Computed values

Q: What does HSE12 give for a neutral Rh vacancy in Y2Rh3Cu [R-3m] (24-atom cell)?
A: The electronic density of states near the Fermi level (within about 0.4 eV) is 0.466 states/eV per atom.

Task: estimate the PBEsol result for tetragonal Zr4RhGa [No. 97].
Answer: computed E_gap 0.0 eV

Task: estimate the r2SCAN+rVV10 result for trigonal BaCa2RuFe2O9 [No. 156].
Answer: formation energy per atom -2.2 eV per atom

Task: estimate the HSE06 result for the (010) surface of AgGaO2 [Pna21] (10.6 Å film).
Answer: electron affinity χ 4.9 eV

Q: What does r2SCAN+D3(BJ)-ATM give for a neutral Rh antisite on the Bi site in orthorhombic La5Rh2Bi [No. 69] (32-site supercell, all Δμ = 0 relative to the elemental phases)?
A: The formation enthalpy is 1.6 eV.

Q: What does rVV10 give for ScBi2SbTe6 [Pm]?
A: The computed E_gap is 0.6 eV.

Q: What does PET-OMat-S (machine-learned potential) give for tetragonal PdNi7 [No. 123]?
A: The bulk modulus K is 197 GPa.

Task: estimate the PBEsol result for B19 MoRh [No. 51].
Answer: formation energy per atom -0.2 eV per atom

Q: What does HSE06 give for orthorhombic CdNiF4 [No. 65]?
A: The largest on-site spin moment is 1.805 μB.

Q: What does r2SCAN give for Sc substituting for V (12-fold site) in V3B2 [P4/mbm] (1 in 18)?
A: The electronic density of states near the Fermi level (within about 0.4 eV) is 0.447 states/eV per atom.

Q: What does MS-B86bl give for the (010) surface of monoclinic ordered Mg0.5Cd0.5Te [No. 12] (thickness t = 4.2 Å) (remark: doubtful: it includes the strain energy of another functional's geometry)?
A: The E_surf is 0.2 J/m^2.

Task: estimate the r2SCAN result for triclinic Sr3NiAg [No. 2].
Answer: a-axis length 4.154 Å, cell length b 9.408 Å and lattice parameter c 9.512 Å

Task: estimate the r2SCAN result for tetragonal Nb8MoRh7 [No. 107] (intermediate pair) (remark: doubtful: this method may have relaxed the cell to another structure than the given one).
Answer: electronic density of states near the Fermi level (within about 0.4 eV) 0.863 states/eV per atom and E_int of the pair (< 0 for attraction) -0.294 eV

Task: estimate the HSE06 result for the (11-20) surface of rhombohedral Hf2PSe [No. 160] (thickness t = 7.2 Å).
Answer: work function 3.8 eV

Q: What does optB86b-vdW give for Cu incorporated on the Ni sublattice in monoclinic Zr2NiGe2 [No. 12] (site fraction 1/6)?
A: The electronic density of states near the Fermi level (within about 0.4 eV) is 0.530 states/eV per atom.

Q: What does r2SCAN give for a neutral Ni vacancy in NiAu4Cu2 [I4/mmm] (28-atom cell) (remark: doubtful: the average over energy may be far from the value at the Fermi level itself, and can even change the other way)?
A: The electronic density of states near the Fermi level (within about 0.4 eV) is 0.395 states/eV per atom.

Q: What does HSE06 give for Al incorporated on the Tl sublattice in cubic PdTl2Cl6 [No. 225] (site fraction 1/8)?
A: The computed largest energy gap near the Fermi level is 1.490 eV and the computed ε(lowest unoccupied) − ε(highest occupied) is 1.490 eV.

Task: estimate the r2SCAN0 result for trigonal Mg2Zn4SSe5 [No. 156].
Answer: computed largest energy gap near the Fermi level 3.766 eV and computed ε(lowest unoccupied) − ε(highest occupied) 3.766 eV

Q: What does r2SCAN+rVV10 give for Mg substituting for Ga (site 1 of 2) in gamma-GaSe [R3m] (1 in 14)?
A: The energy of substitution is 0.1 eV.

Task: estimate the HSE06 result for PdAg8 [I4/mmm].
Answer: computed E_gap 0.0 eV

Q: What does BEEF-vdW give for Pb incorporated on the Al sublattice (site 1 of 2) in triclinic In2GaAl3Sb6 [No. 1] (site fraction 1/9)?
A: The computed largest energy gap near the Fermi level is 0.200 eV and the computed ε(lowest unoccupied) − ε(highest occupied) is 0.000 eV.

Task: estimate the HSE06 result for InGaAl4P6 [P1].
Answer: formation energy per atom -0.6 eV per atom

Q: What does TM give for a neutral N vacancy in K2TiWN4 [I-4] (40-atom cell)?
A: The net spin magnetic moment per cell is 1 μB and the largest on-site spin moment is 0.190 μB.

Q: What does r2SCAN give for a neutral vacancy on the Ti sublattice in tetragonal TiNbSn4 [No. 140] (supercell of 24 atoms)?
A: The mean radial shift ⟨Δr⟩ of the defect's first neighbours (negative if inward) is -0.163 Å and the maximum host-atom displacement is 0.542 Å.

Q: What does HISS give for a neutral vacancy on the Au sublattice (next to 8 Au, 2 Mg and 2 Zr) in monoclinic MgZrAu6 [No. 12] (supercell of 32 atoms)?
A: The electronic density of states near the Fermi level (within about 0.4 eV) is 0.293 states/eV per atom.

Task: estimate the PBEsol result for Zn incorporated on the Co sublattice in tetragonal RhCo8S8 [No. 139] (site fraction 1/16).
Answer: electronic density of states near the Fermi level (within about 0.4 eV) 0.450 states/eV per atom

Q: What does vdW-DF2 give for the (10-11) surface of trigonal CaZn2P2 [No. 164] (thickness t = 6.1 Å)?
A: The electron affinity χ is 4.0 eV.

Task: estimate the TASK result for an isolated sheet of orthorhombic ordered W0.5Mo0.5S0.5Se1.5 [No. 26] (2-layer-thick film) (remark: doubtful).
Answer: electron affinity χ 4.0 eV

Task: estimate the SevenNet-l3i5 (machine-learned potential) result for Sr substituting for Ba in BaNb4O6 [P4/mmm] (1 in 4).
Answer: energy of substitution 0.2 eV

Q: What does PBEsol give for the (110) surface of orthorhombic RuFeIr4 [No. 47] (thickness t = 8.7 Å)?
A: The computed E_gap is 0.0 eV.

Q: What does PBEsol give for the (10-10) surface of hexagonal SrRh2 [No. 194] (thickness t = 4.7 Å)?
A: The work function is 2.6 eV.

Q: What does PBEsol give for tetragonal Zr2AsN [No. 123]?
A: The Debye temperature (elastic) is 470.6 K.